Computed values

Ir₃CoSb₄TeSe₃ [R3]
functional: GGA-PBEsol
effective mass of electrons: 0.36 mₑ

TlNa₂KBrCl₃ [Pm], +3% biaxial strain in the (001) plane, other dimensions held
functional: HSE
⟨d_NN⟩: 3.025 Å
minimum first-shell coordination distance d_min of Br: 3.071 Å
longest Br bond length in the first coordination shell: 3.319 Å